Computed values

Crystal & Symmetry & Theory & Result \\
\hline
Zr₂Pd₃ & No. 139 & r²SCAN & average partial charge on zirconium by Bader partitioning 1.69 e; average partial charge on palladium by Bader partitioning -1.13 e \\
As & No. 221 & r²SCAN & average partial charge on arsenic by Bader partitioning 0.00 e \\
C₁₀H₁₀Cl₆N₂O₂U & No. 2 & r2SCAN+rVV10 & average partial charge on nitrogen by Bader partitioning -1.34 e; average partial charge on hydrogen by Bader partitioning 0.23 e; average partial charge on uranium by Bader partitioning 2.88 e; average partial charge on carbon by Bader partitioning 0.25 e; average partial charge on oxygen by Bader partitioning -0.93 e; average partial charge on chlorine by Bader partitioning -0.51 e \\
La₂AgZn₄In₃ & No. 115 & r²SCAN & average partial charge on lanthanum by Bader partitioning 1.49 e; average partial charge on silver by Bader partitioning -0.58 e; average partial charge on zinc by Bader partitioning -0.29 e; average partial charge on indium by Bader partitioning -0.41 e \\
NaScSnCl₆ & No. 163 & r2SCAN+rVV10 & average partial charge on sodium by Bader partitioning 0.88 e; average partial charge on scandium by Bader partitioning 2.02 e; average partial charge on tin by Bader partitioning 1.41 e; average partial charge on chlorine by Bader partitioning -0.72 e \\
C₆H₆KLiO₇ & No. 2 & r2SCAN+rVV10 & average partial charge on potassium by Bader partitioning 0.89 e; average partial charge on lithium by Bader partitioning 0.90 e; average partial charge on hydrogen by Bader partitioning 0.25 e; average partial charge on carbon by Bader partitioning 0.95 e; average partial charge on oxygen by Bader partitioning -1.29 e \\
C₉H₁₁ClN₂O & No. 2 & r2SCAN+rVV10 & average partial charge on carbon by Bader partitioning 0.19 e; average partial charge on hydrogen by Bader partitioning 0.27 e; average partial charge on oxygen by Bader partitioning -1.23 e; average partial charge on nitrogen by Bader partitioning -1.35 e; average partial charge on chlorine by Bader partitioning -0.77 e \\
IF₃ & No. 62 & r2SCAN+rVV10 & average partial charge on iodine by Bader partitioning 1.97 e; average partial charge on fluorine by Bader partitioning -0.66 e \\